polar orthorhombic (Pca21) Hf0.5Zr0.5O2 with Ca on 3.12% of the cation sites and compensating vacancies on 1.56% of the O sites, (001) film at 0% biaxial strain, one quasi-random Zr16Hf15CaO63 cell, uniform polarization reversal through the tetragonal structure
functional: r2SCAN+rVV10
volume per cation site (at the transition state): 33.70 Å³
calculated band gap (at the transition state): 4.40 eV

wurtzite AlN with Zn on 4.17% of the cation sites and Ti on 4.17% of the cation sites, stress-free, one quasi-random Al44Zn2Ti2N48 cell, uniform polarization reversal through the layered hexagonal structure
functional: r2SCAN+rVV10
volume per cation site (at the transition state): 19.85 Å³
c/a ratio (at the transition state): 1.303
calculated band gap (at the transition state): 2.10 eV

polar Pca2₁ phase of HfO₂ with 3.12 cat.% Mg and compensating vacancies on 1.56% of O sites, (001) film at -3% biaxial strain, one quasi-random Hf31MgO63 cell, uniform polarization reversal with the polar and spacer layers swapping roles
functional: r2SCAN+rVV10
volume per cation site (at the transition state): 31.72 Å³
calculated band gap (at the transition state): 4.49 eV

monoclinic P21/c ZrO₂ with 6.25% cation-site Y doping and 1.56% of O sites vacant for charge compensation, clamped to the polar phase's (111) plane at +2% biaxial strain, in its own lowest orientation, one quasi-random Zr30Y2O63 cell
functional: r2SCAN+rVV10
volume per cation site: 34.33 Å³
mean in-plane stress (positive if tensile): -2.2 GPa

Si-doped monoclinic Hf₀.₅Zr₀.₅O₂ (P21/c) with 6.25% of cation sites substituted, clamped to the polar phase's (111) plane at -2% biaxial strain, in its own lowest orientation, one quasi-random Hf15Zr15Si2O64 cell
functional: r2SCAN+rVV10
remark: the monoclinic phase is strongly distorted
volume per cation site: 34.27 Å³
mean in-plane stress (positive if tensile): -1.3 GPa

hexagonal layered AlN with the atomic layers fixed flat, clamped to the wurtzite phase's (0001) plane at -3% biaxial strain
functional: r2SCAN+rVV10
volume per cation site: 17.94 Å³
c/a ratio: 1.518
mean in-plane stress (positive if tensile): -62.6 GPa

polar orthorhombic (Pca21) Hf₀.₅Zr₀.₅O₂, clamped to the polar phase's (001) plane at +2% biaxial strain, in its own lowest orientation, one quasi-random Hf16Zr16O64 cell
functional: r2SCAN+rVV10
volume per cation site: 34.28 Å³
mean in-plane stress (positive if tensile): 6.5 GPa

antipolar orthorhombic (Pbca) ZrO2 with La on 6.25% of the cation sites and compensating vacancies on 1.56% of the O sites, with the dopants filling adjacent cation planes in turn, normal to the polar phase's c axis, stress-free, Zr30La2O63 cell
functional: r2SCAN+rVV10
volume per cation site: 34.25 Å³

polar Pca2₁ phase of HfO₂ with 3.12 cat.% Ca and compensating vacancies on 1.56% of O sites, (001) film at +1% biaxial strain, one quasi-random Hf31CaO63 cell, uniform polarization reversal through the tetragonal structure
functional: r2SCAN+rVV10
remark: the tetragonal structure is no minimum here, so the path may pass by others
volume per cation site (at the transition state): 33.78 Å³
calculated band gap (at the transition state): 4.52 eV

polar Pca2₁ phase of HfO₂ with 3.12 cat.% Ba and compensating vacancies on 1.56% of O sites, (001) film at -1% biaxial strain, one quasi-random Hf31BaO63 cell
functional: r2SCAN+rVV10
volume per cation site: 32.97 Å³
mean polar displacement of the anions from their fluorite sites: 0.298 Å
mean in-plane stress (positive if tensile): -4.7 GPa

antipolar Pbca Hf₀.₅Zr₀.₅O₂ co-doped with 3.12% La and 3.12% Ga on the cation sublattice and charge-compensated by 1.56% vacancies on the O sublattice, stress-free, one quasi-random Hf15Zr15LaGaO63 cell
functional: r2SCAN+rVV10
volume per cation site: 33.35 Å³

Ga/Nb co-substituted Pca2₁ HfO₂ (Ga on 12.5% of cation sites, Nb on 12.5% of cation sites), stress-free, one quasi-random Hf24Ga4Nb4O64 cell, uniform polarization reversal with the polar and spacer layers swapping roles
functional: r2SCAN+rVV10
volume per cation site (at the transition state): 34.08 Å³
calculated band gap (at the transition state): 3.71 eV

polar orthorhombic (Pca21) ZrO2 with Ge on 3.12% of the cation sites, stress-free, one quasi-random Zr31GeO64 cell
functional: r2SCAN+rVV10
volume per cation site: 33.85 Å³
mean polar displacement of the anions from their fluorite sites: 0.265 Å

wurtzite-type AlN with boron on 25% of the cation sites, filling adjoining basal planes sequentially, stress-free, Al36B12N48 cell
functional: r2SCAN+rVV10
volume per cation site: 19.54 Å³
c/a ratio: 1.528
mean internal parameter u: 0.3713

Mg-Hf co-doped wurtzite AlN with 4.17% Mg and 4.17% Hf on the cation sites, stress-free, one quasi-random Al44Mg2Hf2N48 cell
functional: r2SCAN+rVV10
volume per cation site: 21.25 Å³
c/a ratio: 1.592
mean internal parameter u: 0.3834

Sr-substituted Pbca ZrO₂ (antipolar orthorhombic), Sr/(all cations) = 3.12%, compensating O vacancy site fraction = 1.56%, clamped to the polar phase's (111) plane at -2% biaxial strain, in its own lowest orientation, one quasi-random Zr31SrO63 cell
functional: r2SCAN+rVV10
volume per cation site: 33.27 Å³
mean in-plane stress (positive if tensile): -6.7 GPa

h-BN-like AlN with 33.3% In substitution on the cation sublattice, layers constrained to be planar, clamped to the wurtzite phase's (0001) plane at +1% biaxial strain, one quasi-random Al32In16N48 cell
functional: r2SCAN+rVV10
volume per cation site: 22.38 Å³
c/a ratio: 1.473
mean in-plane stress (positive if tensile): -19.3 GPa

rock salt ZnO with Mg on 58.3% of the cation sites, stress-free, one quasi-random Mg28Zn20O48 cell
functional: r2SCAN+rVV10
volume per cation site: 18.80 Å³

wurtzite AlN with Gd on 33.3% of the cation sites, (0001) film at 0% biaxial strain, one quasi-random Al32Gd16N48 cell
functional: r2SCAN+rVV10
volume per cation site: 25.44 Å³
c/a ratio: 1.563
mean internal parameter u: 0.3894
mean in-plane stress (positive if tensile): 0.0 GPa

wurtzite GaN, (0001) film at -2% biaxial strain
functional: r2SCAN+rVV10
volume per cation site: 21.93 Å³
c/a ratio: 1.678
mean internal parameter u: 0.3714
mean in-plane stress (positive if tensile): -9.8 GPa

rocksalt GaN co-doped with 4.17% Be on the cation sublattice and 4.17% O on the anion sublattice, stress-free, one quasi-random Ga46Be2N46O2 cell
functional: r2SCAN+rVV10
volume per cation site: 18.60 Å³

Lu/Nb co-substituted Pca2₁ HfO₂ (Lu on 12.5% of cation sites, Nb on 12.5% of cation sites), stress-free, one quasi-random Hf24Lu4Nb4O64 cell, uniform polarization reversal with the polar and spacer layers swapping roles
functional: r2SCAN+rVV10
remark: another path to the same state is lower
volume per cation site (at the transition state): 35.40 Å³
calculated band gap (at the transition state): 3.85 eV

polar orthorhombic (Pca21) HfO2 with Gd on 6.25% of the cation sites and compensating vacancies on 1.56% of the O sites, stress-free, one quasi-random Hf30Gd2O63 cell
functional: r2SCAN+rVV10
volume per cation site: 33.56 Å³
mean polar displacement of the anions from their fluorite sites: 0.274 Å

tetragonal (P42/nmc) HfO2 with Ge on 25% of the cation sites, stress-free, one quasi-random Hf24Ge8O64 cell
functional: r2SCAN+rVV10
remark: the tetragonal cell is distorted, and is tetragonal only on average
volume per cation site: 32.53 Å³

monoclinic P21/c ZrO₂ with 6.25% cation-site Sc doping and 1.56% of O sites vacant for charge compensation, clamped to the polar phase's (111) plane at +3% biaxial strain, in its own lowest orientation, one quasi-random Zr30Sc2O63 cell
functional: r2SCAN+rVV10
volume per cation site: 34.41 Å³
mean in-plane stress (positive if tensile): 1.1 GPa

t-phase ZrO₂ (space group P42/nmc) with 6.25 cation% Ti, clamped to the polar phase's (111) plane at +3% biaxial strain, in its own lowest orientation, one quasi-random Zr30Ti2O64 cell
functional: r2SCAN+rVV10
remark: the tetragonal cell is distorted, and is tetragonal only on average
volume per cation site: 34.36 Å³
mean in-plane stress (positive if tensile): 3.8 GPa

polar o-phase (Pca21) Hf₀.₅Zr₀.₅O₂ containing uncompensated O vacancies at a site concentration of 1.56%, (001) film at -2% biaxial strain, one quasi-random Hf16Zr16O63 cell, lowest unconstrained path found for polarization reversal in 32 formula units
functional: r2SCAN+rVV10
volume per cation site (at the transition state): 32.62 Å³
calculated band gap (at the transition state): 1.96 eV

antipolar orthorhombic (Pbca) ZrO2 with Ge on 12.5% of the cation sites, stress-free, one quasi-random Zr28Ge4O64 cell
functional: r2SCAN+rVV10
volume per cation site: 33.18 Å³

GaN in the NaCl (B1) structure containing 8.33% magnesium and 8.33% hafnium on the metal sites, stress-free, one quasi-random Ga40Mg4Hf4N48 cell
functional: r2SCAN+rVV10
volume per cation site: 19.30 Å³

polar Pca2₁ phase of Hf₀.₅Zr₀.₅O₂ with 6.25 cat.% Gd and compensating vacancies on 1.56% of O sites, (001) film at +1% biaxial strain, one quasi-random Hf15Zr15Gd2O63 cell, lowest unconstrained path found for polarization reversal in 32 formula units
functional: r2SCAN+rVV10
remark: the saddle is unconfirmed; 4f levels left out
volume per cation site (at the transition state): 34.48 Å³
calculated band gap (at the transition state): 3.99 eV

layered hexagonal (held flat) GaN with Mg on 25% of the cation sites and Ta on 12.5% of the cation sites, stress-free, one quasi-random Ga30Mg12Ta6N48 cell
functional: r2SCAN+rVV10
volume per cation site: 22.79 Å³
c/a ratio: 1.313

polar orthorhombic (Pca21) HfO₂ with 25% Zr on the cation sites, the dopants filling adjacent cation planes in turn, normal to the a axis, stress-free, Hf24Zr8O64 cell, lowest unconstrained path found for polarization reversal in 32 formula units
functional: r2SCAN+rVV10
volume per cation site (at the transition state): 33.01 Å³
calculated band gap (at the transition state): 4.66 eV